Simulation summary

When substitutional tellurium on the sulfur site (Te_S) (site 4 of 4) in W₂SnS₄Se₂ (P1) (1 in every 16 substituted) is calculated with r²SCAN+rVV10, the calculated largest energy gap near the Fermi level is 0.460 eV and the calculated ε(lowest unoccupied) − ε(highest occupied) is 0.460 eV.
We ran GGA-PBEsol on substitutional bismuth on the antimony site (Bi_Sb) in a sheet of SbSe₂ (1 in every 12 substituted) and found that its work function Φ is 5.33 eV.
When substitutional copper on the zinc site (Cu_Zn) in SrLa₃Zn₂ (P4/mmm) (1 in every 8 substituted) is calculated with GGA-PBEsol, the N(E) within ~0.4 eV of EF is 1.183 states/eV per atom, the spin polarisation of the electronic states near the Fermi level is 0.90 % and the maximum atom-resolved spin moment is 0.041 Bohr magnetons.
We ran BLYP on Cu₂ZnHfS₄ (P4̄2m) and found that its volume is 21.4 Å^3/atom.
When orthorhombic gadolinium chromite is calculated with HISS (remark: not the ground state), the total magnetic moment per atom is 2.00 μ_B/atom.
When a (110) film of AuAg₆Zn₂ (slab thickness of about 11 Å, indexed in the ordered cell, Ag atoms nearest the surface replaced with Pd) is calculated with HSE, the N(E) within ~0.2 eV of EF is 0.230 states/eV per atom.
When silver cadmium iodide (I4̄2m) is calculated with GGA-PBEsol, the volume is 36.3 Å^3/atom.
When substitutional boron on the carbon site (B_C) in Hf₂Ru₆C (Fm3̄m) (1 in every 4 substituted) is calculated with r²SCAN, the substitution energy E_sub is -0.33 eV.
We ran HSE on the Ti₃Ir₂CuGaAl₂(010) surface (Amm2) (12.4 Å slab) and found that its calculated band gap is 0.00 eV.
We ran HISS on the Ba₂Zn₂SiSn(112̄0) surface (P6̄m2) (6.7 Å slab) (remark: doubtful) and found that its calculated minimum direct band gap is 0.266 eV.
When a neutral indium vacancy defect (Vac_In) in ordered In₀.₄Ga₀.₆Sb (I4̄m2) (relative to the pure elements, supercell of 30 atoms) is calculated with GGA-PBEsol, the energy of formation is 1.87 eV.
When N substituting for S (6-fold site) in SrCuInS3 (Cmcm) (1 in 18) is calculated with r²SCAN+D4, the calculated largest energy gap near the Fermi level is 0.869 eV and the calculated ε(lowest unoccupied) − ε(highest occupied) is 0.000 eV.
When substitutional oxygen on the nitrogen site (O_N) (6-fold site) in ZnHfN₂ (P3m1) (1 in every 18 substituted) is calculated with HSE, the calculated largest energy gap near the Fermi level is 2.970 eV and the calculated ε(lowest unoccupied) − ε(highest occupied) is 0.000 eV.
We ran optPBE-vdW on a neutral scandium vacancy defect (Vac_Sc) in L21 ScNi₂Ga (relative to the pure elements, supercell of 32 atoms) and found that its energy of formation is 2.82 eV.
We ran r²SCAN on substitutional cadmium on the aluminum site (Cd_Al) (7-fold site) in SrY₂Ag₂Al₇ (R3̄m) (1 in every 28 substituted) and found that its N(E) within ~0.4 eV of EF is 0.384 states/eV per atom.
When a neutral In vacancy (next to 2 Ge and 4 S) in In4GeS3 (I4/mmm) (32-atom cell, from the pure elements) is calculated with PET-OMAD-S (machine-learned potential), the energy of formation is 1.17 eV.
We ran GGA-PBEsol on a (001) film of Sr2PdIn2 (about 11 Å thick (on the ordered crystal's own axes), with Sn for the outermost In) and found that its work function Φ is 3.25 eV.
We ran GGA-PBEsol on the CeCo₂Ge₂(100) surface (I4/mmm) (8.0 Å slab) and found that its work function Φ is 4.13 eV.
We ran r²SCAN+rVV10 on Mn substituting for Ir in Ca2IrInN (P4/mmm) (1 in 6) and found that its substitution energy E_sub is -0.15 eV.
We ran HSE on the Ga₂SnTe(110) surface (I4̄2d) (6.5 Å slab) and found that its E_vac − E_CBM is 4.35 eV.
We ran r²SCAN+rVV10 on a neutral sulfur vacancy defect (Vac_S) (site 1 of 3) in NbW₃S₆Se₂ (P6̄m2) (36-atom supercell) and found that its N(E) within ~0.4 eV of EF is 0.230 states/eV per atom.
When the InGa₂Al₃P₆(100) surface (C2) (11.7 Å slab) is calculated with HSE, the E_surf is 0.90 J/m².
When BaV2O6 (P21/c) is calculated with optPBE-vdW (remark: doubtful: it includes the strain energy of another functional's geometry), the ΔHf is -2.83 eV per atom. As measured, BaV2O6 (C222) has a formation enthalpy of -2282 kJ/mol (298 K).
We ran GGA-PBEsol on Cu substituting for Pt (site 2 of 3) in Sr2Pt4Zn3Al (P-4m2) (5% Cu) and found that its N(E) within ~0.4 eV of EF is 0.354 states/eV per atom.